Computed values

Crystal & Symmetry & Method & Remark & Theoretical band gap [eV] \\
\hline
Nd6O7Se2 & P2/m & r²SCAN & 4f levels left out & 2.2 \\
Zn$_4$Be$_{12}$PoSe$_{15}$ & R3m, #160 & r2SCANh & - & 3.2 \\
Ni5O6 & C2/m & r2SCAN+U & - & 0.3 \\
OsSiAsP & Pnma, #62 & G0W0 with spin-orbit coupling & - & 1.0 \\
SrBe4O5 & P21/c & r²SCAN & - & 5.5 \\
Li$_9$WN$_5$ & I$\bar{4}$, #82 & DD-RSH-CAM with spin-orbit coupling & - & 4.6 \\
KNaAl$_2$Te$_2$S$_2$ & P$\bar{1}$, #2 & HSE06 & - & 3.2 \\
Cu$_{16}$Mg$_8$GeSi$_8$Se$_{23}$S$_8$ & Cm, #8 & r2SCANh & - & 1.1 \\
In$_4$Al$_4$SbAs$_7$ & P2, #3 & HSE06 & - & 1.4 \\
Na$_4$Al$_3$HSi$_3$O$_{12}$ & P$\bar{4}$3n, #218 & HSE06 & - & 5.7 \\
AgGaV$_2$O$_7$ & P2$_1$/c, #14 & HSE06 & - & 4.3 \\
AgIn$_3$As$_2$Te$_2$ & P$\bar{4}$m2, #115 & HSE06 & - & 0.4 \\
CsNdSe$_2$ & R$\bar{3}$m, #166 & DD-r2SCANH & 4f levels left out & 3.2 \\
CsTh$_2$As$_2$P & P$\bar{3}$m1, #164 & HSE06 with spin-orbit coupling & - & 1.0 \\
Bi2MgCd2Br12 & P-31m & r²SCAN & - & 3.3 \\
barium iodide & Pnnm, #58 & HSE06 & - & 5.0 \\